[r²SCAN] PtIrTi2 (Cmmm): Ir quadrupolar coupling constant CQ (absolute value) = 229 MHz, highest pure quadrupole resonance frequency of iridium = 115 MHz, electric field gradient Vzz at Pt = -9.54 ×10²¹ V/m², Pt quadrupolar asymmetry parameter ηQ = 0.88
[r²SCAN] PdNiBa6 (P-31c): Ni quadrupolar coupling constant CQ (absolute value) = 2.62 MHz, highest pure quadrupole resonance frequency of nickel = 1.31 MHz
[r2SCAN+rVV10] Ga2AuNiTe4 (I-4): Au quadrupolar coupling constant CQ (absolute value) = 12.4 MHz, highest pure quadrupole resonance frequency of gold = 6.45 MHz
[r²SCAN] AuPdRhHf (Pmmm): Au quadrupolar coupling constant CQ (absolute value) = 127 MHz, highest pure quadrupole resonance frequency of gold = 72.5 MHz
[r²SCAN] Ir3Ti3Ge2Si (P-62m): Ir quadrupolar coupling constant CQ (absolute value) = 99.3 MHz, highest pure quadrupole resonance frequency of iridium = 56.0 MHz, electric field gradient Vzz at Ge = -0.08 ×10²¹ V/m², Ge quadrupolar coupling constant CQ (absolute value) = 0.372 MHz, highest pure quadrupole resonance frequency of germanium = 0.062 MHz
[r²SCAN] ThIr3B2 (P6/mmm): Ir quadrupolar coupling constant CQ (absolute value) = 201 MHz, highest pure quadrupole resonance frequency of iridium = 112 MHz, electric field gradient Vzz at B = -0.36 ×10²¹ V/m², B quadrupolar coupling constant CQ (absolute value) = 0.350 MHz, highest pure quadrupole resonance frequency of boron = 0.175 MHz
[r²SCAN] ScIr4ZnGa2 (P4/mmm): Ir quadrupolar coupling constant CQ (absolute value) = 65.7 MHz, highest pure quadrupole resonance frequency of iridium = 33.1 MHz
[r²SCAN] AuPdGe2 (P2_1/m): Au quadrupolar coupling constant CQ (absolute value) = 98.7 MHz, highest pure quadrupole resonance frequency of gold = 52.5 MHz
[r2SCAN+rVV10] Ir2RuLa6Br3 (C2/m): Ir quadrupolar coupling constant CQ (absolute value) = 398 MHz, highest pure quadrupole resonance frequency of iridium = 200 MHz
[r2SCAN+rVV10] CdHg2Rb2Se4 (C2/m): Hg quadrupolar coupling constant CQ (absolute value) = 211 MHz, highest pure quadrupole resonance frequency of mercury = 111 MHz
[r2SCAN+rVV10] NaSn3SbTe5 (R3m): Sb quadrupolar coupling constant CQ (absolute value) = 1.19 MHz, highest pure quadrupole resonance frequency of antimony = 0.357 MHz
[r²SCAN] Ir2Mg3Si (Fd-3m): Ir quadrupolar coupling constant CQ (absolute value) = 341 MHz, highest pure quadrupole resonance frequency of iridium = 171 MHz
[r²SCAN] IrCo (Pmmn): Ir quadrupolar coupling constant CQ (absolute value) = 24.3 MHz, highest pure quadrupole resonance frequency of iridium = 13.0 MHz
[r²SCAN] IrRuZnBa3O9 (P-3m1): Ir quadrupolar coupling constant CQ (absolute value) = 265 MHz, highest pure quadrupole resonance frequency of iridium = 136 MHz
[r²SCAN] GaAu6Sr2Si (R-3m): Au quadrupolar coupling constant CQ (absolute value) = 271 MHz, highest pure quadrupole resonance frequency of gold = 138 MHz
[r2SCAN+rVV10] stannite HgCu2GeTe4: Hg quadrupolar coupling constant CQ (absolute value) = 33.2 MHz, highest pure quadrupole resonance frequency of mercury = 16.6 MHz, electric field gradient Vzz at Ge = -0.46 ×10²¹ V/m², Ge quadrupolar coupling constant CQ (absolute value) = 2.17 MHz, highest pure quadrupole resonance frequency of germanium = 0.362 MHz
[r2SCAN+rVV10] HgLiNa2Cl5 (Cmc2_1): Hg quadrupolar coupling constant CQ (absolute value) = 99.3 MHz, highest pure quadrupole resonance frequency of mercury = 50.1 MHz
[r²SCAN] Ga4IrBa (Pmma): Ir quadrupolar coupling constant CQ (absolute value) = 99.3 MHz, highest pure quadrupole resonance frequency of iridium = 50.6 MHz
[r²SCAN] InHg2CuS4 (Pmn2_1): Hg quadrupolar coupling constant CQ (absolute value) = 44.3 MHz, highest pure quadrupole resonance frequency of mercury = 23.2 MHz
[r²SCAN] Ir4Ti3Sc (P4/mmm): Ir quadrupolar coupling constant CQ (absolute value) = 120 MHz, highest pure quadrupole resonance frequency of iridium = 66.1 MHz
[r²SCAN] Al3Pd2IrHf3 (P-62m): Al quadrupolar coupling constant CQ (absolute value) = 0.276 MHz, highest pure quadrupole resonance frequency of aluminum = 0.076 MHz
[r²SCAN] CuIrCa2N (P4/mmm): Ir quadrupolar coupling constant CQ (absolute value) = 1070 MHz, highest pure quadrupole resonance frequency of iridium = 535 MHz
[r2SCAN+rVV10] OsK2COBr5 (Pnma): O quadrupolar coupling constant CQ (absolute value) = 0.278 MHz, highest pure quadrupole resonance frequency of oxygen = 0.078 MHz
[r2SCAN+rVV10] GeIrTe4 (C2/m): Ir quadrupolar coupling constant CQ (absolute value) = 152 MHz, highest pure quadrupole resonance frequency of iridium = 80.6 MHz
[r²SCAN] Ga2IrRhY (I-4m2): Ir quadrupolar coupling constant CQ (absolute value) = 218 MHz, highest pure quadrupole resonance frequency of iridium = 109 MHz
[r²SCAN] Sn3Pt4PdBa2 (P-4m2): Pd quadrupolar coupling constant CQ (absolute value) = 8.48 MHz, highest pure quadrupole resonance frequency of palladium = 2.54 MHz
[r²SCAN] Ir2RuZr (P4/mmm): Ru quadrupolar coupling constant CQ (absolute value) = 5.20 MHz, highest pure quadrupole resonance frequency of ruthenium = 1.56 MHz, electric field gradient Vzz at Ir = 8.08 ×10²¹ V/m², Ir quadrupolar asymmetry parameter ηQ = 0.97, Ir quadrupolar coupling constant CQ (absolute value) = 160 MHz, highest pure quadrupole resonance frequency of iridium = 91.4 MHz
[r²SCAN] Al6AuLa2Si4 (R-3m): Au quadrupolar coupling constant CQ (absolute value) = 87.6 MHz, highest pure quadrupole resonance frequency of gold = 43.8 MHz
[r2SCAN+rVV10] AuRbP (Cmce): Au quadrupolar coupling constant CQ (absolute value) = 929 MHz, highest pure quadrupole resonance frequency of gold = 472 MHz
[r2SCAN+rVV10] IrZnCl6 (C2): Ir quadrupolar coupling constant CQ (absolute value) = 82.4 MHz, highest pure quadrupole resonance frequency of iridium = 41.2 MHz
[r²SCAN] Y2CuAuGe2 (P3m1): Au quadrupolar coupling constant CQ (absolute value) = 382 MHz, highest pure quadrupole resonance frequency of gold = 191 MHz
[r2SCAN+U] PuHgCs2Br6 (Pmmn): Hg quadrupolar coupling constant CQ (absolute value) = 28.7 MHz, highest pure quadrupole resonance frequency of mercury = 15.2 MHz